Relaxed structures from a DFT study of Be on B's site next to Be on B's site in BN (F-43m)

They can include metastable forms, forms that only their symmetry keeps from distorting, and reference structures, such as a clean host or a free molecule. Many lattices were held, and may come from another functional. Learned potentials proposed many of the starting structures, and made any amorphous part.

A supercell with the defect (106 B, 2 Be and 108 N atoms), relaxed in r2SCAN:
216
Lattice="0 10.8294 0 -10.8294 0 0 0 0 10.8294" pbc="T T T"
B -7.223 0.003 0.019
B -9.021 1.801 0.019
B -5.412 1.807 0.002
B -1.793 1.794 0.004
B -10.827 3.606 0
B -7.217 3.613 0.002
B -3.609 3.609 0.007
B -9.026 5.418 -0.001
B -5.415 5.415 0.007
B -1.806 5.412 0.003
B -7.23 7.23 0.003
B -3.612 7.218 0.003
B -0.002 7.222 0.019
Be -9.042 9.042 0.048
B -5.419 9.027 0
B -1.801 9.022 0.019
B -3.606 10.828 0
Be -10.804 10.804 0.05
N -6.303 0.917 0.904
N -2.704 0.898 0.9
N -8.108 2.722 0.904
N -4.508 2.71 0.901
N -0.898 2.704 0.9
N -9.927 4.512 0.902
N -6.314 4.517 0.901
N -2.71 4.508 0.901
N -8.127 6.321 0.899
N -4.517 6.314 0.901
N -0.917 6.303 0.904
N -6.322 8.127 0.899
N -2.721 8.108 0.904
N -4.512 9.927 0.902
N -9.872 0.952 0.951
N -9.982 8.075 0.951
N -0.951 9.873 0.952
N -8.076 9.984 0.95
B -9.003 0.021 1.823
B -5.412 0.004 1.807
B -10.804 1.802 1.814
B -7.213 1.811 1.81
B -3.604 1.801 1.805
B -9.02 3.613 1.807
B -5.413 3.611 1.807
B -1.801 3.605 1.806
B -7.223 5.42 1.805
B -3.611 5.413 1.808
B -0.003 5.412 1.807
B -9.049 7.223 1.812
B -5.42 7.223 1.805
B -1.811 7.214 1.81
B -7.223 9.049 1.812
B -3.612 9.022 1.807
B -0.019 9.004 1.822
B -1.801 10.805 1.812
N -8.105 0.92 2.735
N -4.508 0.905 2.708
N -0.898 0.899 2.709
N -9.923 2.721 2.721
N -6.311 2.714 2.71
N -2.705 2.705 2.706
N -8.119 4.516 2.708
N -4.513 4.512 2.707
N -0.905 4.508 2.709
N -9.93 6.304 2.721
N -6.32 6.32 2.705
N -2.714 6.31 2.71
N -8.127 8.127 2.708
N -4.517 8.12 2.708
N -0.919 8.106 2.735
N -9.927 9.928 2.714
N -6.305 9.932 2.72
N -2.721 9.924 2.721
B -7.211 0.007 3.618
B -9.016 1.814 3.619
B -5.411 1.807 3.611
B -1.8 1.801 3.608
B -10.826 3.612 3.613
B -7.217 3.613 3.611
B -3.608 3.608 3.611
B -9.027 5.413 3.612
B -5.416 5.416 3.611
B -1.807 5.412 3.61
B -7.224 7.223 3.608
B -3.613 7.218 3.61
B -0.007 7.212 3.617
B -9.027 9.028 3.61
B -5.413 9.027 3.613
B -1.812 9.017 3.617
B -10.826 10.827 3.61
B -3.611 10.826 3.612
N -9.925 0.906 4.514
N -6.31 0.908 4.517
N -2.708 0.903 4.511
N -8.117 2.715 4.517
N -4.51 2.709 4.511
N -0.903 2.708 4.511
N -9.926 4.512 4.517
N -6.315 4.514 4.511
N -2.709 4.51 4.512
N -8.121 6.317 4.511
N -4.515 6.315 4.512
N -0.907 6.309 4.517
N -9.928 8.119 4.514
N -6.317 8.122 4.511
N -2.716 8.117 4.517
N -8.119 9.929 4.514
N -4.513 9.928 4.516
N -0.905 9.925 4.514
B -9.022 0.003 5.413
B -5.412 0.001 5.415
B -10.827 1.807 5.413
B -7.216 1.809 5.416
B -3.609 1.804 5.414
B -9.023 3.613 5.414
B -5.414 3.61 5.416
B -1.804 3.61 5.414
B -7.22 5.415 5.414
B -3.61 5.414 5.416
B -0.001 5.413 5.414
B -9.026 7.218 5.413
B -5.415 7.22 5.414
B -1.808 7.216 5.414
B -7.218 9.026 5.413
B -3.612 9.022 5.414
B -0.002 9.023 5.413
B -1.806 10.828 5.412
N -8.118 0.907 6.312
N -4.513 0.905 6.314
N -0.906 0.906 6.31
N -9.926 2.713 6.312
N -6.314 2.71 6.317
N -2.71 2.71 6.313
N -8.119 4.511 6.314
N -4.512 4.512 6.316
N -0.905 4.513 6.314
N -9.927 6.312 6.311
N -6.314 6.315 6.313
N -2.71 6.314 6.317
N -8.118 8.119 6.31
N -4.512 8.12 6.314
N -0.907 8.118 6.311
N -9.927 9.927 6.311
N -6.312 9.928 6.312
N -2.713 9.927 6.311
B -7.215 0.002 7.213
B -0.001 0.002 7.214
B -9.022 1.81 7.213
B -5.415 1.804 7.221
B -1.805 1.806 7.218
B -10.828 3.614 7.216
B -7.22 3.61 7.221
B -3.609 3.61 7.222
B -9.025 5.412 7.216
B -5.414 5.415 7.222
B -1.804 5.415 7.221
B -7.218 7.219 7.217
B -3.609 7.22 7.22
B -0.001 7.215 7.213
B -9.022 9.023 7.214
B -5.411 9.025 7.216
B -1.809 9.022 7.214
B -3.613 10.827 7.216
N -9.93 0.919 8.095
N -6.316 0.903 8.119
N -2.72 0.907 8.105
N -8.121 2.709 8.119
N -4.513 2.709 8.119
N -0.907 2.72 8.105
N -9.927 4.512 8.119
N -6.315 4.511 8.119
N -2.709 4.513 8.119
N -8.118 6.304 8.104
N -4.511 6.315 8.119
N -0.903 6.316 8.119
N -9.924 8.106 8.094
N -6.305 8.118 8.105
N -2.709 8.121 8.119
N -8.107 9.925 8.095
N -4.512 9.927 8.119
N -0.918 9.93 8.094
B -1.803 0.002 9.023
B -7.223 1.802 9.028
B -3.611 1.803 9.026
B -0.002 1.803 9.023
B -9.025 3.608 9.025
B -5.416 3.609 9.028
B -1.803 3.611 9.026
B -10.827 5.417 9.026
B -7.221 5.414 9.025
B -3.608 5.416 9.028
B -9.019 7.22 9.022
B -5.414 7.222 9.025
B -1.801 7.223 9.029
B -10.823 9.027 9.013
B -7.221 9.021 9.022
B -3.607 9.026 9.026
B -9.027 10.824 9.012
B -5.417 10.828 9.026
N -9.93 9.931 9.778
N -8.123 0.902 9.924
N -4.511 0.904 9.925
N -0.947 0.947 9.855
N -9.928 2.708 9.924
N -6.315 2.709 9.925
N -2.713 2.713 9.918
N -8.121 4.513 9.925
N -4.512 4.512 9.923
N -0.904 4.511 9.925
N -9.926 6.317 9.925
N -6.312 6.312 9.919
N -2.709 6.315 9.926
N -8.08 8.079 9.855
N -4.513 8.121 9.925
N -0.902 8.123 9.924
N -6.317 9.926 9.925
N -2.708 9.928 9.925

A supercell with the defect (107 B, 1 Be and 108 N atoms, charge -1), relaxed in r2SCAN:
216
Lattice="0 10.8294 0 -10.8294 0 0 0 0 10.8294" pbc="T T T"
B -0.001 0 0
B -1.807 1.803 0.002
B -7.219 3.611 0
B -3.61 3.608 0
B 0 3.61 0
B -9.023 5.417 0.002
B -10.828 7.22 0
B -7.216 7.224 0.004
B -5.415 9.025 0.005
B -3.614 10.825 0.004
N -9.931 0.905 0.9
N -6.32 0.916 0.889
N -2.708 0.901 0.903
N -8.125 2.711 0.9
N -4.512 2.708 0.901
N -0.903 2.707 0.902
N -9.927 4.512 0.902
N -6.317 4.512 0.901
N -2.705 4.508 0.9
N -8.121 6.318 0.903
N -4.509 6.303 0.889
N -0.899 6.314 0.9
N -9.928 8.122 0.901
N -6.316 8.124 0.901
N -2.694 8.119 0.889
N -8.136 9.93 0.889
N -4.514 9.925 0.901
N -0.902 9.927 0.901
B -9.026 0.003 1.802
B -7.222 1.807 1.802
B -3.614 1.8 1.809
B -0.001 1.805 1.805
B -9.024 3.611 1.805
B -5.415 3.61 1.805
B -1.805 3.608 1.805
B -10.828 5.415 1.805
B -7.216 5.419 1.809
B -3.607 5.413 1.802
B -9.02 7.224 1.809
B -5.395 7.222 1.807
B -1.803 7.217 1.802
B -7.217 9.044 1.807
B -3.612 9.005 1.807
B 0 9.025 1.805
B -5.434 10.827 1.807
B -1.809 10.825 1.809
N -8.136 0.916 2.704
N -4.514 0.904 2.709
N -0.902 0.903 2.707
N -9.93 2.71 2.706
N -6.318 2.709 2.706
N -2.706 2.708 2.707
N -8.123 4.512 2.707
N -4.511 4.511 2.706
N -0.9 4.509 2.706
N -9.928 6.316 2.707
N -6.316 6.316 2.709
N -2.694 6.303 2.704
N -8.124 8.124 2.709
N -4.463 8.072 2.657
N -0.901 8.121 2.706
N -9.929 9.928 2.706
N -2.706 9.925 2.709
N -6.367 9.977 2.658
B 0 0 3.61
B -9.027 1.807 3.606
B -5.415 1.8 3.61
B -1.803 1.807 3.613
B -7.219 3.61 3.61
B -3.61 3.61 3.61
B 0 3.61 3.61
B -9.027 5.413 3.613
B -5.415 5.42 3.61
B -1.803 5.413 3.606
B -7.217 7.222 3.629
B -3.612 7.222 3.59
B 0 7.22 3.61
B -9.02 9.025 3.609
Be -5.414 9.025 3.609
B -1.81 9.025 3.61
B -7.217 10.827 3.59
B -3.612 10.827 3.629
N -9.928 0.903 4.512
N -6.316 0.904 4.511
N -2.694 0.916 4.515
N -8.123 2.708 4.512
N -4.511 2.709 4.513
N -0.899 2.71 4.513
N -9.93 4.509 4.513
N -6.318 4.511 4.513
N -2.706 4.512 4.512
N -8.136 6.303 4.515
N -4.514 6.316 4.511
N -0.902 6.316 4.512
N -9.929 8.121 4.513
N -2.706 8.124 4.511
N -8.124 9.925 4.511
N -0.901 9.928 4.513
N -6.367 8.072 4.562
N -4.463 9.977 4.562
B -1.803 0.003 5.417
B -10.828 1.805 5.414
B -7.215 1.8 5.41
B -3.607 1.807 5.417
B -9.024 3.608 5.414
B -5.415 3.61 5.414
B -1.805 3.611 5.414
B -7.222 5.413 5.417
B -3.614 5.419 5.41
B -0.001 5.415 5.414
B -9.026 7.217 5.417
B -5.434 7.222 5.412
B -1.809 7.224 5.41
B -7.217 9.005 5.412
B -3.612 9.044 5.412
B 0 9.025 5.414
B -9.02 10.825 5.41
B -5.395 10.827 5.412
N -8.121 0.901 6.316
N -4.509 0.916 6.331
N -0.899 0.905 6.32
N -9.927 2.707 6.318
N -6.317 2.708 6.318
N -2.705 2.711 6.32
N -8.125 4.509 6.32
N -4.512 4.512 6.318
N -0.903 4.512 6.318
N -9.931 6.314 6.32
N -6.32 6.303 6.331
N -2.708 6.318 6.316
N -8.136 8.119 6.331
N -4.514 8.124 6.319
N -0.902 8.122 6.318
N -9.928 9.927 6.318
N -6.316 9.925 6.319
N -2.694 9.93 6.331
B -10.828 0 7.219
B -3.607 0.003 7.221
B -9.023 1.803 7.218
B -5.411 1.807 7.222
B -1.804 1.806 7.22
B -7.219 3.608 7.219
B -3.61 3.611 7.219
B 0 3.61 7.219
B -9.025 5.414 7.22
B -5.418 5.413 7.221
B -1.807 5.417 7.218
B -7.222 7.217 7.221
B -3.614 7.224 7.215
B -0.001 7.22 7.219
B -9.027 9.021 7.221
B -5.415 9.025 7.215
B -1.803 9.028 7.221
B -7.215 10.825 7.215
N -9.927 0.903 8.122
N -6.317 0.903 8.123
N -2.705 0.905 8.126
N -8.123 2.707 8.122
N -4.512 2.71 8.125
N -0.902 2.708 8.123
N -9.928 4.511 8.123
N -6.318 4.509 8.125
N -2.707 4.513 8.122
N -8.125 6.314 8.126
N -4.512 6.316 8.122
N -0.903 6.316 8.122
N -9.93 8.121 8.125
N -6.318 8.121 8.123
N -2.706 8.122 8.123
N -8.123 9.927 8.122
N -4.511 9.928 8.123
N -0.899 9.928 8.125
B -9.024 0 9.023
B -5.415 0 9.024
B -1.805 0 9.026
B -7.219 1.805 9.023
B -3.61 1.805 9.026
B 0 1.805 9.024
B -9.024 3.61 9.024
B -5.415 3.61 9.024
B -1.805 3.61 9.024
B -7.219 5.415 9.026
B -3.61 5.415 9.023
B 0 5.415 9.024
B -9.024 7.22 9.026
B -5.415 7.22 9.024
B -1.805 7.22 9.023
B -7.219 9.025 9.024
B -3.61 9.025 9.024
B 0 9.025 9.024
N -8.125 0.905 9.923
N -4.512 0.903 9.926
N -0.903 0.903 9.927
N -9.928 2.708 9.926
N -6.318 2.71 9.924
N -2.707 2.707 9.927
N -8.123 4.512 9.927
N -4.512 4.509 9.924
N -0.902 4.511 9.926
N -9.927 6.316 9.927
N -6.317 6.316 9.926
N -2.705 6.314 9.923
N -8.123 8.122 9.926
N -4.511 8.121 9.925
N -0.899 8.121 9.924
N -9.93 9.928 9.924
N -6.318 9.928 9.925
N -2.706 9.927 9.926
B -7.222 0.003 10.827
B -9.025 1.806 10.828
B -5.418 1.807 10.827
B -5.412 5.413 10.827
B -1.804 5.414 10.828
B -3.607 7.217 10.827
B -9.027 9.028 10.827
B -1.803 9.021 10.827
